{"compound": "C", "space_group": "Fd-3m", "system": "Si_C at a Lomer edge dislocation, Burgers vector 1/2⟨110⟩, line along ⟨110⟩, glide plane (001), core structure: 5/7 ring, one defect per 10.1 Å of line", "method": "DFT (r2SCAN)", "remark": "the crystal between the cell's cores is strongly sheared", "distance between silicon and its closest atom in the bulk, charge 0 [Å]": 1.72, "Lowdin charge of Si, bulk defect in charge state 0 [e]": 1.27, "relaxation volume Ω_rel in the bulk for charge state 0 [Å^3]": 9.0}
{"compound": "a-InGaZnO (In:Ga:Zn = 3:1:1)", "system": "12 O atoms (those within 4 Å of the defect) at an O vacancy holding one H (charge +1; as H on metal; the missing O was bonded to 2 In and 2 Zn; nearest metals Zn at 1.9 Å, Zn at 1.9 Å, In at 2.1 Å, In at 2.5 Å and Zn at 3.7 Å)", "method": "DFT (r2SCAN)", "remark": "not checked against measurements; a learned potential made the glass; without the cell's charged background, about 0.2 eV higher per unit of positive charge", "mean initial-state O 1s core-level shift (CLS) in binding energy vs. the same atoms without the defect [eV]": 0.08}
{"compound": "OH adsorbed on AlN(10-10), with one OH on each top Al and one H on each top N", "system": "undissociated, 1.08 molecules/nm²", "method": "rev-vdW-DF2//r2SCAN+rVV10", "remark": "not checked against measurements; the surface is metastable, as it has a lower form; at best metastable, as a reacted form is lower in r2SCAN+rVV10; a bond of the surface opens", "E_slab+ads − E_slab − E_ads,free [eV]": -0.75}
{"compound": "breaking of the Al-As bond in a cluster model of AlAs, Al(OH)2(H2O)-AsH2, on reaction with HF in the aqueous phase", "system": "3 added explicit waters, c(etchant) = 1 mol/L, via initial addition of the new group to the metal", "method": "B3LYP-D4/C-PCM", "remark": "this method missed its lab check; the metal has fewer neighbors than in many solids, so may react far more easily than its film; the metal may hold too few waters; ωB97M-V's barriers on metals are below measured ones", "free energy rise between the two structures that determine the ωB97M-V barrier (25 °C) [kJ/mol]": 43.2}
{"compound": "reaction Ti(CH3)2(Cp)* → Ti(CH3)(Cp)* + CH3* on Si/Ti-terminated Ti5Si3(0001)", "method": "rev-vdW-DF2", "remark": "this method missed its lab check; the program warned about an electronic state; the barrier may be far too high, as the path may not begin at the reactant's lowest pose", "reaction barrier measured from the adsorbed reactant [eV]": 0.41}
{"compound": "bare Ru(0001)", "system": "one impact of a neutral 75 eV Ar atom, incident along the normal, aimed at a point 0.1 Å from the highest Ru atom, on a line that passes 0.10 Å from Ru at the top and 1.48 Å from Ru 2.0 Å below the top, slab at 0 K", "method": "r2SCAN molecular dynamics", "remark": "one trajectory, not a mean", "final translational energy E_f of scattered Ar [eV]": 18.42, "fraction of incident energy retained by the reflected Ar [%]": 24.6, "Ar reflection angle (from the surface normal) [°]": 16, "total scattering angle of reflected Ar with respect to the incident beam direction [°]": 164}
{"compound": "SiO2(101) (α-cristobalite, 4.9 single silanols/nm²)", "system": "band of the C-O stretch of O bonded to C and Hf (mixed with the rock of CH3 bonded to C; the lower in wavenumber of 2 such; 2 modes per cell) at the reacting site after the step O-H* + Hf(OiPr)4 → O-Hf(OiPr)3* + iPrOH, lateral cell size 1.6 nm²", "method": "r2SCAN+rVV10", "remark": "such values missed their lab check in r2SCAN+rVV10; the product may have lower forms", "ν̃_harm of the band's lowest-wavenumber component [cm-1]": 992, "upper end of the band's harmonic frequency range [cm-1]": 1022, "harmonic frequency ω seen with the IR field perpendicular to the surface plane [cm-1]": 1017, "harmonic vibrational frequency (E ∥ surface) [cm-1]": 996}
{"compound": "cubic zinc-blende AlN with 4.17% of the cations substituted by Mg and 4.17% by Ge", "system": "0 GPa, Al44Mg2Ge2N48 quasirandom supercell, single configuration", "method": "r2SCAN+rVV10", "remark": "not checked against measurements", "energy relative to the wurtzite-type (B4) structure [meV per formula unit]": 55.9}
{"compound": "the reaction CHCHCHC* → CHCHC* + CH* on Mo/Si-terminated tetragonal MoSi2(110)", "method": "r2SCAN+rVV10//rev-vdW-DF2", "remark": "not checked against measurements", "reaction energy for separately adsorbed reactants and products [eV]": -1.01}
{"compound": "Mo3Al", "space_group": "Pm-3n", "system": "free-standing 0.74 nm diameter [111] nanowire, 24 atoms per repeat, as Al6Mo18", "method": "PBEsol on rescaled r2SCAN geometries", "remark": "not checked against measurements", "formation energy per atom relative to the parent bulk crystal at 0 K [eV/atom]": 1.589, "excess energy per unit nominal surface area at 0 K [J/m²]": 3.12}
{"compound": "amorphous In2O3", "system": "O atom (bonded to 3 In; to 4 In without the defect; 1.62 Å from the defect) at interstitial H (charge -1; as a hydroxyl; nearest metals In at 2.6 Å, In at 2.7 Å, In at 2.7 Å, In at 2.8 Å and In at 2.9 Å)", "method": "LAK on r2SCAN geometries", "remark": "such values missed their lab check; a learned potential made the glass; it may ionize in a larger cell; metals trap two of the electrons, and in HSE06 such forms are almost never as stable as charge +1; includes a lasting rearrangement of the glass", "¹⁷O QCC (C_Q) [MHz]": 3.49}
{"compound": "SrO", "space_group": "Fm-3m", "system": "cleavage on the (111) plane, cut between atomic planes 1.49 Å apart, with Sr outermost on one side and O on the other", "method": "DFT (r2SCAN)", "maximum atomic moment m_max at a rigid cleavage opening of 1.9 Å [μ_B]": 0.42, "maximum atomic moment m_max at a rigid cleavage opening of 2.6 Å [μ_B]": 0.60, "maximum atomic moment m_max at a rigid cleavage opening of 3.6 Å [μ_B]": 0.71}
{"compound": "aqueous-phase Si–O bond-breaking reaction between H3PO4 and Si(OH)3-OH", "system": "2 added explicit waters, c(etchant) = 1 mol/L, along the associative path", "method": "PBE0-D3(BJ)/SMD//B3LYP-D4", "remark": "this method missed its lab check", "ΔG_PC relative to isolated reactants (T = 25 °C) [kJ/mol]": 2.7}
{"compound": "F-covered amorphous Al2O3 (7.2 F atoms/nm²)", "system": "ligand transfer F* + AlCl2(CH3) → Cl* + AlFCl(CH3), which hands Cl to a top Al atom (originally bonded to 2 O and 2 F), lateral cell area of 1.11 nm²", "method": "r2SCAN+rVV10", "remark": "one patch of a glass that a learned potential made; the surface is metastable, as it has a lower form", "chlorine-aluminum distance in the transition-state geometry, for the bond that forms [Å]": 2.19, "aluminum-fluorine distance in the transition-state geometry, for the bond that forms [Å]": 1.71, "interatomic Al-Cl distance in the activated complex (bond cleaved by the reaction) [Å]": 2.91, "interatomic F-Al distance in the activated complex (bond cleaved by the reaction) [Å]": 1.90, "lower bound on the magnitude of the transition-state imaginary frequency [cm-1]": 137}
{"compound": "pristine molybdenum (110) substrate", "system": "C atom (bonded to 3 H and C; one of 3 alike) of intact adsorbed tBuOH, adsorbate coverage of 0.89 per nm²", "method": "PBEsol ΔSCF on r2SCAN+rVV10 geometries", "remark": "its lab check passed, but had no case like this", "C 1s core-level binding energy (CLBE, Fermi-level reference, aligned to one measured peak) [eV]": 284.85}
{"compound": "Ga_As substitutional defect near the Al2O3/In0.5Ga0.5As(110) interface", "system": "0.7 Å into the In0.5Ga0.5As from interface 1, the upper (110) face of In0.5Ga0.5As against Al2O3, at a site bonded to 1 Al + 2 Ga + 1 In, Fermi level at the VBM of In0.5Ga0.5As, against α-Ga and grey As", "method": "DFT (r2SCAN)", "remark": "one site in one model; not checked against measurements", "defect formation energy E_f for q = +2 [eV]": 0.70, "defect formation energy E_f for q = 0 [eV]": 0.17}
{"compound": "Y atom dissolved interstitially in amorphous Ta50Si20N30", "system": "relaxed from the largest voids, site-averaged", "method": "PBEsol on r2SCAN geometries", "remark": "the same calculation in r2SCAN missed its lab check; a learned potential made the glass; other atoms move most in some hops; some hops don't start from their lowest state; single hops understate the barrier to diffusion", "lowest single-hop migration barrier [eV]": 2.35}
{"compound": "gaseous LaCpBr", "system": "name: bromo(cyclopentadienyl)lanthanum", "method": "ωB97M-V//ωB97X-D3(BJ)", "remark": "not checked against measurements; spin-contaminated", "adiabatic electron affinity EA_ad [eV]": 0.79}
{"compound": "CH3CH_ads on iridium (100)", "method": "RPBE//rev-vdW-DF2", "remark": "the same calculation in rev-vdW-DF2 missed its lab check", "ΔE_f [CH4(g)/H2(g) reference] [eV]": 1.55}
{"compound": "reaction of adsorbed Hf(NH)Cl2 to give adsorbed Hf(HCl)NCl on a slab of HfN(100) terminated by Hf/N", "method": "rev-vdW-DF2", "remark": "this method missed its lab check", "reaction barrier measured from the adsorbed reactant [eV]": 3.08}
{"compound": "gaseous SbH2", "system": "name: antimony dihydride", "method": "G0W0@ωB97X-D3(BJ)//ωB97X-D3(BJ)", "remark": "not checked against measurements", "E_B of occupied level 1 (numbered from the HOMO, degenerate levels grouped) [eV]": 8.7, "E_B of occupied level 2 (numbered from the HOMO, degenerate levels grouped) [eV]": 10.2, "E_B of occupied level 3 (numbered from the HOMO, degenerate levels grouped) [eV]": 10.6, "E_B of occupied level 4 (numbered from the HOMO, degenerate levels grouped) [eV]": 12.3, "E_B of occupied level 5 (numbered from the HOMO, degenerate levels grouped) [eV]": 17.7, "E_B of occupied level 6 (numbered from the HOMO, degenerate levels grouped) [eV]": 18.6}
{"compound": "hydroxylated (-111) surface of monoclinic HfO2 with 2.3 terminal and 2.3 bridging OH groups per nm²", "system": "surface O atom (bonded to 3 Hf, and to Si of the adsorbate; 1.4 Å below the adsorbate-free surface's top heavy atom) beside the adsorbed product of the step O-SiH2(NEt2)* + H2O → O-SiH2(OH)* + HNEt2 (earlier: SiH2(NEt2)2 binds at O-H and loses NEt2 as HNEt2), adsorbate coverage of 0.76 per nm²", "method": "r2SCAN on r2SCAN+rVV10 geometries", "remark": "the product may have lower forms", "ground-state QTAIM charge of O [e]": -1.48, "Bader atomic charge q(O) in the core-hole final state, hole charge counted [e]": -0.89}
{"compound": "Y-substituted Pbca HfO2 (antipolar orthorhombic), Y/(all cations) = 6.25%, compensating O vacancy site fraction = 1.56%", "system": "in-plane lattice fixed to the polar phase's (001) plane at +1% biaxial strain, most stable orientation of this phase, one Hf30Y2O63 special quasirandom structure", "method": "HSE06 on r2SCAN+rVV10 geometries", "remark": "not checked against measurements", "highest occupied level relative to that of the polar Pca2_1 film, aligned at the anions [eV]": -0.11, "conduction-band offset relative to the polar Pca21 film (anion-aligned) [eV]": 0.44}
{"compound": "free-standing (011) slab of polar orthorhombic (Pca21) Hf0.5Zr0.5O2 with 8 cation layers", "system": "pristine surfaces, applied biaxial strain -3%, c-axis polarization, Hf and Zr occupying alternate cation planes", "method": "r2SCAN on r2SCAN+rVV10 geometries", "remark": "not checked against measurements; it may have no barrier to the lower form; only metastable", "vacuum level offset ΔE_vac (positive polar face minus negative polar face) [eV]": -1.43}
{"compound": "Cl_O in amorphous In-Ga-Zn-O (In:Ga:Zn = 2:1:2)", "system": "where the removed O had bonds to Zn (1.88 Å), Ga (2.07 Å) and In (2.16 and 2.34 Å)", "method": "HISS", "remark": "a learned potential made the glass; not checked against measurements; one site in one model; includes a lasting rearrangement of the glass", "energy of the oxygen vacancy filling reaction with half a molecule of Cl2 (defect charge 0 unfilled and +1 filled, Fermi level at the conduction band minimum, negative if favoured) [eV]": -1.99, "energy of the oxygen vacancy filling reaction with half a molecule of Cl2 (defect charge +2 unfilled and +1 filled, Fermi level at the conduction band minimum, negative if favoured) [eV]": -1.66}
{"compound": "a-InGaZnO (In:Ga:Zn = 10:1:1)", "system": "O atom (bonded to 4 In; 3.51 Å from the defect) at an O vacancy with one H 2.3 Å away (charge -1; as H on metal; the missing O was bonded to 3 In; the metals nearest to the vacant site are In at 1.5 Å, In at 1.9 Å, In at 2.3 Å, In at 3.1 Å and In at 3.5 Å)", "method": "LAK on r2SCAN geometries", "remark": "such values missed their lab check; a learned potential made the glass; it may ionize in a larger cell; metals trap two of the electrons, and in HSE06 such forms are almost never as stable as charge +1", "¹⁷O QCC (C_Q) [MHz]": 3.04}
{"compound": "zinc-blende GaP", "space_group": "F-43m", "system": "Te on P's site next to a vacancy of Ga, charge -1, spin 1/2, about Cs symmetry", "method": "DD-PBE0 on HSE06 geometries", "net spin magnetization summed over all Ga sites [electrons]": 0.09, "net spin magnetization summed over all P sites [electrons]": 0.90, "net spin magnetization summed over all Te sites [electrons]": 0.01}
{"compound": "CuAl2", "space_group": "I4/mcm", "system": "vacancy-assisted lanthanum migration, occupying the Al lattice site, associated with a missing Al atom", "method": "PBEsol on r2SCAN geometries", "remark": "not checked against measurements", "impurity–vacancy binding energy (positive if attractive) [eV]": 1.72}
{"compound": "GaN (10-10) face with all top gallium sites singly occupied by NH2 and all top nitrogen sites singly occupied by hydrogen", "system": "Hf atom (bonded to 4 Cl, and to 2 N of the surface) of intact adsorbed HfCl4, adsorbate coverage of 1.01 per nm²", "method": "r2SCAN+rVV10", "min. Hf-Cl bond distance [Å]": 2.36, "distance from Hf to its farthest bonded Cl neighbor [Å]": 2.45, "min. Hf-N bond length (to surface) [Å]": 2.31, "max. Hf-N bond length (adsorbate-substrate) [Å]": 2.33, "height above the topmost non-hydrogen atom of the adsorbate-free surface [Å]": 1.7}
{"compound": "a-InGaZnO (In:Ga:Zn = 1:4:1)", "system": "O atom (neighbours Ga at 1.97 Å (which has 4 O), Zn at 2.00 Å (5 O), Ga at 2.04 Å (5 O), In at 2.16 Å (6 O); H at 2.25 Å; 2.25 Å from the defect) at interstitial H (charge -1; as H on metal; nearest metals Ga at 1.6 Å, Ga at 1.8 Å, Zn at 2.8 Å, Ga at 3.1 Å and In at 3.2 Å)", "method": "LAK ΔSCF on r2SCAN geometries", "remark": "not checked against measurements; a learned potential made the glass; usually not the lowest form at this charge; without the cell's charged background, about 0.2 eV higher per unit of positive charge", "core-electron binding energy shift ΔCEBE of O 1s from the O mean in the defect-free film [eV]": -0.38}
{"compound": "P21/c monoclinic phase of ZrO2 with Nd dopants at 6.25% of cation sites and charge-neutralizing O vacancies at 1.56% of sites", "system": "in-plane lattice fixed to the polar phase's (001) plane at 0% biaxial strain, most stable orientation of this phase, one Zr30Nd2O63 special quasirandom structure", "method": "DFT (r2SCAN)", "remark": "not checked against measurements; 4f levels left out", "calculated E_g (counting any defect levels) [eV]": 4.0}
{"compound": "cubic rocksalt (B1) AlN with strontium and hafnium substituting 12.5% and 12.5% of the cations, respectively", "system": "0 GPa, Al36Sr6Hf6N48 quasirandom supercell, single configuration", "method": "r2SCAN+rVV10", "remark": "this method missed its lab check", "energy relative to the wurtzite-type (B4) structure [meV per formula unit]": 338.4}